Task: estimate the r2SCAN+rVV10//rev-vdW-DF2 result for Al(C$_2$H$_5$)$_3$ adsorbed on Al-terminated RuAl(100) precovered with 5.6 Cl per nm² (supercell area of 1.07 nm²) (remark: the same calculation in rev-vdW-DF2 missed its lab check on clean surfaces; the search may have missed a lower arrangement of the layer; it binds differently on the clean surface).
Answer: change in E$_{ads}$ with respect to the pristine surface (positive = less strongly bound) -0.08 eV

Task: estimate the optB88-vdW//rev-vdW-DF2 result for O adatom on Rh(211) precovered with 5.6 O atoms per nm² (supercell area of 1.78 nm²) (remark: the same calculation in rev-vdW-DF2 missed its lab check on clean surfaces; the layer rearranges into a higher form than its reference, and a lower one may exist; the clean surface's cell may differ in width).
Answer: change in E$_{ads}$ with respect to the pristine surface (positive = less strongly bound) 0.73 eV

Task: estimate the optB88-vdW//rev-vdW-DF2 result for SiH(CH$_3$)$_3$* on Ir(111) at an acac precoverage of 3.1 nm⁻² (1.61 nm² cell, acac: acetylacetonate) (remark: the same calculation in rev-vdW-DF2 missed its lab check on clean surfaces; it may split as it lands; the layer has a lower arrangement that the search missed; the search may have missed a lower arrangement of the layer; the clean surface's cell may differ in width).
Answer: change in E$_{ads}$ with respect to the pristine surface (positive = less strongly bound) 0.06 eV

Task: estimate the RPBE//rev-vdW-DF2 result for HCOO* on Ru(10$\bar{1}$5) at an acac precoverage of 1.8 nm⁻² (1.69 nm² cell, acac: acetylacetonate) (remark: the same calculation in rev-vdW-DF2 missed its lab check on clean surfaces; the clean surface's cell may differ in width).
Answer: change in E$_{ads}$ with respect to the pristine surface (positive = less strongly bound) 0.17 eV

Q: What does rev-vdW-DF2 give for SiH(CH3)3 adsorbed on Mo(110) precovered with 4.5 N(CH3)2 per nm² (1.12 nm² cell) (remark: this method missed its lab check on clean surfaces; an adsorbed state may be short-lived; it may split as it lands)?
A: The change in E$_{ads}$ with respect to the pristine surface (positive = less strongly bound) is 0.08 eV.

Q: What does RPBE//rev-vdW-DF2 give for Mo(CO)6 on Si-terminated tetragonal MoSi2(112) with 4.8 preadsorbed H atoms per nm² (simulation cell of 1.65 nm² in the surface plane) (remark: the same calculation in rev-vdW-DF2 missed its lab check on clean surfaces; an adsorbed state may be short-lived; it binds differently on the clean surface)?
A: The change in E$_{ads}$ with respect to the pristine surface (positive = less strongly bound) is -0.73 eV.

Q: What does rev-vdW-DF2 give for SiH$_2$I$_2$(ads) on NbSi$_2$(10$\bar{1}$2) (Si-term., 7.8 CH$_3$O/nm² preadsorbed) (supercell area of 1.53 nm²) (remark: this method missed its lab check on clean surfaces; the surface itself rearranges; it may split as it lands; an adsorbate has partly split; an adsorbed state may be short-lived; it binds differently on the clean surface)?
A: The change in E$_{ads}$ with respect to the pristine surface (positive = less strongly bound) is 1.19 eV.

Q: What does r2SCAN+rVV10//rev-vdW-DF2 give for RhCl3 adsorbed on Si-terminated MnP-type RhSi(011) (axes b < a < c) precovered with 8.2 I per nm² (simulation cell of 1.58 nm² in the surface plane) (remark: the same calculation in rev-vdW-DF2 missed its lab check on clean surfaces; the layer rearranges into a higher form than its reference, and a lower one may exist; an adsorbed state may be short-lived; it may split as it lands)?
A: The change in E$_{ads}$ with respect to the pristine surface (positive = less strongly bound) is 2.44 eV.

Q: What does optB88-vdW//rev-vdW-DF2 give for Co(acac)3 adsorbed on Si-terminated CoSi2(111) precovered with 2.0 acac per nm² (1.49 nm² cell, acac: acetylacetonate) (remark: the same calculation in rev-vdW-DF2 missed its lab check on clean surfaces; it binds differently on the clean surface)?
A: The change in E$_{ads}$ with respect to the pristine surface (positive = less strongly bound) is -0.22 eV.

Task: estimate the optB88-vdW//rev-vdW-DF2 result for Cu(acac)2 adsorbed on Al-terminated θ-CuAl2(001) precovered with 1.6 acac per nm² (1.83 nm² cell, acac: acetylacetonate) (remark: the same calculation in rev-vdW-DF2 missed its lab check on clean surfaces; the surface itself rearranges; the layer rearranges into a higher form than its reference, and a lower one may exist; an adsorbed state may be short-lived; it may split as it lands; the clean surface was searched harder than the layer).
Answer: change in E$_{ads}$ with respect to the pristine surface (positive = less strongly bound) 0.43 eV

Task: estimate the r2SCAN+rVV10//rev-vdW-DF2 result for SiHCl$_2$ adsorbed on Ni/Si-terminated NiSi(111) precovered with 1.9 dmap per nm² (1.54 nm² cell, dmap: 1-dimethylamino-2-propoxide) (remark: the same calculation in rev-vdW-DF2 missed its lab check on clean surfaces; the layer has a lower arrangement that the search missed; the clean surface's cell may differ in width).
Answer: change in E$_{ads}$ with respect to the pristine surface (positive = less strongly bound) -0.14 eV

Task: estimate the optB88-vdW//rev-vdW-DF2 result for SiCl4 adsorbed on Ni-terminated δ-Ni2Si(100) (axes b < a < c) precovered with 2.9 CH2CHCH2 per nm² (1.05 nm² cell) (remark: the same calculation in rev-vdW-DF2 missed its lab check on clean surfaces; it binds differently on the clean surface).
Answer: change in E$_{ads}$ with respect to the pristine surface (positive = less strongly bound) 0.33 eV

Q: What does rev-vdW-DF2 give for AlCl3 on iPr-amd-precovered Al/Ni-terminated NiAl(110) (1.2 iPr-amd/nm²) (1.64 nm² cell, iPr-amd: N,N'-diisopropylacetamidinate) (remark: this method missed its lab check on clean surfaces; the clean surface's cell may differ in width)?
A: The change in E$_{ads}$ with respect to the pristine surface (positive = less strongly bound) is 0.09 eV.

Task: estimate the RPBE//rev-vdW-DF2 result for AlH(CH$_3$)$_2$ on Al/Sc-terminated Al$_3$Sc(111) with 8.6 preadsorbed CH$_3$ per nm² (supercell area of 1.16 nm²) (remark: the same calculation in rev-vdW-DF2 missed its lab check on clean surfaces; an adsorbed state may be short-lived; it binds differently on the clean surface).
Answer: change in E$_{ads}$ with respect to the pristine surface (positive = less strongly bound) 0.92 eV

Q: What does optB88-vdW//rev-vdW-DF2 give for Al(CH3)2Cl adsorbed on Al/Co-terminated CoAl(110) precovered with 6.6 Cl per nm² (0.91 nm² cell) (remark: the same calculation in rev-vdW-DF2 missed its lab check on clean surfaces; an adsorbed state may be short-lived; it may split as it lands; it binds differently on the clean surface)?
A: The change in E$_{ads}$ with respect to the pristine surface (positive = less strongly bound) is 1.22 eV.

Task: estimate the r2SCAN+rVV10//rev-vdW-DF2 result for the Ta(CH$_3$)$_3$Cl$_2$ adsorbate on the aluminum-terminated (110) face of Al$_3$Ta already covered by 17.2 additional aluminum atoms per square nanometer (supercell area of 1.4 nm²) (remark: the same calculation in rev-vdW-DF2 missed its lab check on clean surfaces; it binds differently on the clean surface).
Answer: change in E$_{ads}$ with respect to the pristine surface (positive = less strongly bound) 0.09 eV